DFT results

formula  system  theory  remark  result
α-cristobalite SiO<sub>2</sub>(101) surface with 4.9 single silanols/nm²  etch step (*O)GeF3 + HCl(g) → *OH + GeClF3(g) (HCl breaking the last Ge-O back bond; once the site has reacted with 2 HF; Ge in place of the reacting Si atom; the site also has a dative bond to *OH), 1.63 nm² surface cell  transition-state theory on r2SCAN+rVV10  this method missed its lab check on barriers  log10 of the rate of crossing the barrier in s⁻¹ (from the gas at 1 Torr, per free site, 25 °C) -6.0; log10 of the rate of crossing the barrier in s⁻¹ (from the gas at 1 Torr, per free site, 250 °C) -2.3; log10 of the rate of crossing the barrier in s⁻¹ (from the gas at 1 Torr, per free site, 600 °C) -0.3; log10 of the rate constant of crossing the barrier in s⁻¹ (from the adsorbed state, 25 °C) -2.9; log10 of the rate constant of crossing the barrier in s⁻¹ (from the adsorbed state, 250 °C) 3.5; log10 of the rate constant of crossing the barrier in s⁻¹ (from the adsorbed state, 600 °C) 6.9
Ge(001)-(2×1) with all other surface sites capped by Cl  reaction SiH2Cl2(g) → SiH2Cl* + Cl* (dissociative adsorption) at the two atoms of one dimer (bare Ge and bare Ge), 2.56 nm² surface cell  transition-state theory on HSE06-D3(BJ)//r2SCAN+rVV10  r2SCAN+rVV10 missed its lab check on barriers  log10 of the rate of crossing the barrier in s⁻¹ (from the gas at 1 Torr, per free site, 300 °C) 2.1; log10 of the rate of crossing the barrier in s⁻¹ (from the gas at 1 Torr, per free site, 400 °C) 1.9; log10 of the rate of crossing the barrier in s⁻¹ (from the gas at 1 Torr, per free site, 500 °C) 1.8; log10 of the rate constant of crossing the barrier in s⁻¹ (from the adsorbed state, 300 °C) 6.5; log10 of the rate constant of crossing the barrier in s⁻¹ (from the adsorbed state, 400 °C) 7.4; log10 of the rate constant of crossing the barrier in s⁻¹ (from the adsorbed state, 500 °C) 8.0
beta-Si<sub>3</sub>N<sub>4</sub> (0001) surface, 6.0 NH<sub>2</sub>/nm² + 6.0 NH/nm²  reaction N-H* + ZnEt2 → N-ZnEt* + C2H6 (first ligand exchange), 1.50 nm² surface cell  transition-state theory on ωB97M-V//r2SCAN+rVV10  r2SCAN+rVV10 missed its lab check on barriers  log10 of the rate of crossing the barrier in s⁻¹ (from the gas at 1 Torr, per free site, 100 °C) -8.4; log10 of the rate of crossing the barrier in s⁻¹ (from the gas at 1 Torr, per free site, 200 °C) -6.6; log10 of the rate of crossing the barrier in s⁻¹ (from the gas at 1 Torr, per free site, 300 °C) -5.3; log10 of the rate of crossing the barrier in s⁻¹ (from the gas at 1 Torr, per free site, 400 °C) -4.4; log10 of the rate constant of crossing the barrier in s⁻¹ (from the adsorbed state, 100 °C) -5.6; log10 of the rate constant of crossing the barrier in s⁻¹ (from the adsorbed state, 200 °C) -1.7
silicon (100)-(2×1) with a single hydrogen on each dimer atom  etch step (*Si)2SiF2 + HF(g) → (*Si)SiF3 + *SiH (HF breaking the Si-Si back bond; once the site has reacted with 1 HF), 1.18 nm² surface cell  transition-state theory on r2SCAN+rVV10  this method missed its lab check on barriers  log10 of the rate of crossing the barrier in s⁻¹ (from the gas at 1 Torr, per free site, 25 °C) -14.9; log10 of the rate of crossing the barrier in s⁻¹ (from the gas at 1 Torr, per free site, 250 °C) -7.3; log10 of the rate of crossing the barrier in s⁻¹ (from the gas at 1 Torr, per free site, 600 °C) -3.1; log10 of the rate constant of crossing the barrier in s⁻¹ (from the adsorbed state, 25 °C) -10.1; log10 of the rate constant of crossing the barrier in s⁻¹ (from the adsorbed state, 250 °C) -0.6; log10 of the rate constant of crossing the barrier in s⁻¹ (from the adsorbed state, 600 °C) 4.4
Si(001)-(2×1) with all other surface sites capped by H  reaction H2O(g) → OH* + H* (dissociative adsorption) at the two atoms of one dimer (bare Ge and bare Ge), 2.36 nm² surface cell  transition-state theory on r2SCAN+rVV10  this method missed its lab check on barriers  log10 of the rate of crossing the barrier in s⁻¹ (from the gas at 1 Torr, per free site, 400 °C) 2.4; log10 of the rate of crossing the barrier in s⁻¹ (from the gas at 1 Torr, per free site, 600 °C) 2.4; log10 of the rate of crossing the barrier in s⁻¹ (from the gas at 1 Torr, per free site, 800 °C) 2.5; log10 of the rate of crossing the barrier in s⁻¹ (from the gas at 1 Torr, per free site, 1000 °C) 2.5; log10 of the rate constant of crossing the barrier in s⁻¹ (from the adsorbed state, 400 °C) 8.1; log10 of the rate constant of crossing the barrier in s⁻¹ (from the adsorbed state, 600 °C) 8.9
chlorinated monoclinic HfO<sub>2</sub>(-111), with 2.3 terminal Cl and 6.9 bridging Cl per nm²  etch step *HfCl3 + HCl(g) → *HfCl3-Cl + H (on 1 O) (HCl splitting its H-Cl bond), 1.31 nm² surface cell  transition-state theory on ωB97M-V//r2SCAN+rVV10  not checked against measurements; includes the strain of a crowded layer  log10 of the rate of crossing the barrier in s⁻¹ (from the gas at 1 Torr, per free site, 25 °C) -20.2; log10 of the rate of crossing the barrier in s⁻¹ (from the gas at 1 Torr, per free site, 250 °C) -10.6; log10 of the rate of crossing the barrier in s⁻¹ (from the gas at 1 Torr, per free site, 600 °C) -5.4; log10 of the rate constant of crossing the barrier in s⁻¹ (from the adsorbed state, 25 °C) -15.0; log10 of the rate constant of crossing the barrier in s⁻¹ (from the adsorbed state, 250 °C) -3.7; log10 of the rate constant of crossing the barrier in s⁻¹ (from the adsorbed state, 600 °C) 2.3
a-InGaZnO<sub>4</sub> with 6.9 OH/nm²  reaction O-Sn(iPr)(NMe2)2* + H2O → O-Sn(iPr)(NMe2)(OH)* + HNMe2 (co-reactant's ligand exchange; following O-H* + Sn(iPr)(NMe2)3 → O-Sn(iPr)(NMe2)2* + HNMe2; the grafted Sn is bonded to two O of the surface), 1.16 nm² surface cell  transition-state theory on rev-vdW-DF2//r2SCAN+rVV10  r2SCAN+rVV10 missed its lab check on barriers; one patch of a glass that a learned potential made  log10 of the rate of crossing the barrier in s⁻¹ (from the gas at 1 Torr, per free site, 100 °C) 4.0; log10 of the rate of crossing the barrier in s⁻¹ (from the gas at 1 Torr, per free site, 200 °C) 3.6; log10 of the rate of crossing the barrier in s⁻¹ (from the gas at 1 Torr, per free site, 300 °C) 3.4; log10 of the rate of crossing the barrier in s⁻¹ (from the gas at 1 Torr, per free site, 400 °C) 3.2; log10 of the rate constant of crossing the barrier in s⁻¹ (from the adsorbed state, 100 °C) 5.2; log10 of the rate constant of crossing the barrier in s⁻¹ (from the adsorbed state, 200 °C) 6.8
stepped (000-1) surface of 4H-SiC (bilayer step height), all other surface sites capped by H  reaction SiH2(g) + CH3* → CH2(SiH3)* (insertion in a surface bond) at a surface Si atom at a step's edge, next to an H-covered Si atom, in-plane cell area 2.62 nm²  transition-state theory on r2SCAN+rVV10  not checked against measurements; a structure isn't fully relaxed  log10 of the rate of crossing the barrier in s⁻¹ (from the gas at 1 Torr, per free site, 1100 °C) 1.1; log10 of the rate of crossing the barrier in s⁻¹ (from the gas at 1 Torr, per free site, 1350 °C) 1.5; log10 of the rate of crossing the barrier in s⁻¹ (from the gas at 1 Torr, per free site, 1600 °C) 1.7